According to scalar-relativistic Hartree-Fock, a neutral H atom interacting with a neutral Te atom in vacuum (lowest electronic state found, head-on collision, by centre-of-mass energy) (remark: not checked against measurements) has a distance of closest approach (at 1000 eV) of 0.2064 Å and a distance of closest approach (at 3000 eV) of 0.1102 Å. According to scalar-relativistic LDA, a neutral Ne atom interacting with a neutral In atom in vacuum (lowest electronic state found, head-on collision, by centre-of-mass energy) (remark: not checked against measurements) has a distance of closest approach (at 1 eV) of 2.001 Å, a distance of closest approach (at 3 eV) of 1.745 Å, a distance of closest approach (at 10 eV) of 1.467 Å, a distance of closest approach (at 30 eV) of 1.227 Å, a distance of closest approach (at 100 eV) of 0.966 Å and a distance of closest approach (at 300 eV) of 0.717 Å. At the scalar-relativistic LDA level, a neutral V atom interacting with a neutral Sb atom in vacuum (lowest electronic state found, head-on collision, by centre-of-mass energy) (remark: not checked against measurements) shows a distance of closest approach (at 1000 eV) of 0.609 Å and a distance of closest approach (at 3000 eV) of 0.4271 Å. At the scalar-relativistic MP2 level, a neutral Te atom interacting with a neutral La atom in vacuum (lowest electronic state found, head-on collision, by centre-of-mass energy) (remark: not checked against measurements; less sure, as one determinant describes the pair poorly) shows a distance of closest approach (at 10 eV) of 1.896 Å and a distance of closest approach (at 30 eV) of 1.657 Å. According to scalar-relativistic r2SCAN, an isolated pair of neutral Ni and Cu atoms (lowest electronic state found, head-on collision, by centre-of-mass energy) (remark: not checked against measurements) has a distance of closest approach (at 1 eV) of 1.656 Å, a distance of closest approach (at 3 eV) of 1.563 Å, a distance of closest approach (at 10 eV) of 1.393 Å, a distance of closest approach (at 30 eV) of 1.195 Å, a distance of closest approach (at 100 eV) of 0.961 Å and a distance of closest approach (at 300 eV) of 0.746 Å. At the scalar-relativistic LDA level, a neutral Co atom interacting with a neutral Rh atom in vacuum (lowest electronic state found, head-on collision, by centre-of-mass energy) (remark: not checked against measurements) shows a distance of closest approach (at 1 eV) of 1.555 Å, a distance of closest approach (at 3 eV) of 1.504 Å, a distance of closest approach (at 10 eV) of 1.389 Å, a distance of closest approach (at 30 eV) of 1.228 Å, a distance of closest approach (at 100 eV) of 1.011 Å and a distance of closest approach (at 300 eV) of 0.804 Å. At the scalar-relativistic LDA level, a neutral H atom interacting with a neutral Mo atom in vacuum (lowest electronic state found, head-on collision, by centre-of-mass energy) (remark: not checked against measurements) shows a distance of closest approach (at 1 eV) of 1.168 Å, a distance of closest approach (at 3 eV) of 1.090 Å, a distance of closest approach (at 10 eV) of 0.931 Å, a distance of closest approach (at 30 eV) of 0.735 Å, a distance of closest approach (at 100 eV) of 0.518 Å and a distance of closest approach (at 300 eV) of 0.3377 Å. At the scalar-relativistic ωB97M-V level, a neutral S atom interacting with a neutral Ru atom in vacuum (lowest electronic state found, head-on collision, by centre-of-mass energy) (remark: not checked against measurements) shows a distance of closest approach (at 1000 eV) of 0.544 Å and a distance of closest approach (at 3000 eV) of 0.3721 Å. According to scalar-relativistic r2SCAN, a neutral Cl atom interacting with a neutral Ti atom in vacuum (lowest electronic state found, head-on collision, by centre-of-mass energy) (remark: not checked against measurements) has a distance of closest approach (at 1000 eV) of 0.4658 Å and a distance of closest approach (at 3000 eV) of 0.3046 Å. At the scalar-relativistic PBE0 level, a neutral Al atom interacting with a neutral Nb atom in vacuum (lowest electronic state found, head-on collision, by centre-of-mass energy) (remark: not checked against measurements) shows a distance of closest approach (at 1 eV) of 1.923 Å, a distance of closest approach (at 3 eV) of 1.781 Å, a distance of closest approach (at 10 eV) of 1.544 Å, a distance of closest approach (at 30 eV) of 1.290 Å, a distance of closest approach (at 100 eV) of 1.010 Å and a distance of closest approach (at 300 eV) of 0.739 Å. According to scalar-relativistic CCSD(T), a neutral Ca atom interacting with a neutral Kr atom in vacuum (lowest electronic state found, head-on collision, by centre-of-mass energy) (remark: not checked against measurements; less sure, as one determinant describes the pair poorly) has a distance of closest approach (at 100 eV) of 1.093 Å. According to scalar-relativistic r2SCAN, an isolated pair of neutral Li and Ru atoms (lowest electronic state found, head-on collision, by centre-of-mass energy) (remark: not checked against measurements) has a distance of closest approach (at 1 eV) of 1.613 Å, a distance of closest approach (at 3 eV) of 1.430 Å, a distance of closest approach (at 10 eV) of 1.166 Å, a distance of closest approach (at 30 eV) of 0.944 Å, a distance of closest approach (at 100 eV) of 0.701 Å and a distance of closest approach (at 300 eV) of 0.4985 Å.